First-principles data

When LaEuZr2O7 in Imma, No. 74 is calculated with r2SCAN shifted to the HSE06 gap, the n_a(589 nm) is 2.04, the real part of the refractive index for E ∥ b at 589 nm is 2.03 and the RI at 589 nm (along c) is 2.03.
We ran r2SCAN+rVV10 on Ta2TeSe2 in C2/m and found that its ħω_p is 1.70 eV, its v_F,rms is 2.65 ×10⁵ m/s, its ρλ is 47.4 ×10⁻¹⁶ Ω m², its lowest plasma frequency ω_p is 1.31 eV, its max. plasma freq. is 2.08 eV and its ρ_0λ along the best axis is 31.7 ×10⁻¹⁶ Ω m².
When La5Ru2Au in I4/mcm is calculated with DFT-r2SCAN, the formation enthalpy is -0.45 eV per atom.
We ran DFT-r2SCAN on Zr8Pd3Zn in P4/mmm, No. 123 and found that its Zr 4d electron count per atom (filled states) is 3.1, its mean energy of the filled zirconium 4d states measured from the Fermi level is -1.69 eV, its Pd 4d electron count per atom (filled states) is 9.2, its mean energy of the filled palladium 4d states measured from the Fermi level is -3.83 eV, its Zn 3d electron count per atom (filled states) is 9.9 and its mean energy of the filled zinc 3d states measured from the Fermi level is -7.34 eV.
When Pt(NH3)2(OH)2Cl2 in P2_1/m, No. 11 is calculated with r2SCAN+rVV10 shifted to the HSE06 gap, the energy at which direct absorption first reaches 1 per micrometre is 4.39 eV, the calculated excess of the optical onset over the energy gap is 0.27 eV, the energy at which direct absorption first reaches 10 per micrometre is 4.88 eV, the α_direct at λ = 589 nm is 0.00 per μm and the theoretical maximum power conversion efficiency of a 0.5 μm thick solar cell from direct absorption is 0.0 %.
We ran DFT-r2SCAN on alpha-Sm2Mo3O12 and found that its average Bader volume per Sm atom is 14.9 Å³, its average Bader volume per Mo atom is 9.7 Å³ and its average Bader volume per O atom is 14.7 Å³.
When Pt3AuAs8 in R-3, No. 148 is calculated with DFT-r2SCAN, the real part ε_1 of the complex permittivity for 633 nm light is 18 and the optical dielectric constant (imaginary part, 633 nm) is 24.
When Au2AgAl in Imm2 is calculated with DFT-r2SCAN, the reflectivity (450 nm) is 61 %, the reflectivity (550 nm) is 70 %, the reflectivity (633 nm) is 75 % and the reflectivity (650 nm) is 76 %.
We ran DFT-r2SCAN on Ca2Pt2GaGe3 in Cm and found that its maximum ρλ over the transport axes is 19.6 ×10⁻¹⁶ Ω m².
We ran DFT-r2SCAN on Ca2Al3O6F in P-1 and found that its energy spacing of the two uppermost valence bands is 0.00 eV.
We ran DFT-r2SCAN on Ir3PdGe4 in Pm, No. 6 and found that its mean atomic volume is 15.7 Å³/atom.
We ran r2SCAN+rVV10 shifted to the HSE06 gap on TlPb2InCl8 in P2/m, No. 10 and found that its refractive index at 589 nm at 38° to the c axis is 2.00, its index of refraction at 589 nm along a principal axis tilted 39° from a is 2.04 and its real part of the refractive index for E ∥ b at 589 nm is 2.05.
We ran DFT-r2SCAN on SrY5 in Amm2, No. 38 and found that its maximum ρλ over the transport axes is 57.4 ×10⁻¹⁶ Ω m² and its transport spin polarisation is -6 %.
When SnWO4 in Pnna, No. 52 is calculated with DFT-r2SCAN, the electric field gradient V_zz at Sn is -17.3 ×10²¹ V/m², the electric field gradient asymmetry η at the tin nucleus is 0.00, the electric field gradient V_zz at W is -28.2 ×10²¹ V/m² and the electric field gradient asymmetry η at the tungsten nucleus is 0.18.
We ran DFT-HSE06 on RbNpCl5 in C2/c, No. 15 and found that its calculated energy band gap is 3.26 eV.
When La3PdZn2 in P4/mmm, No. 123 is calculated with DFT-r2SCAN, the maximum ρλ over the transport axes is 26.5 ×10⁻¹⁶ Ω m² and the transport spin polarisation is -5 %.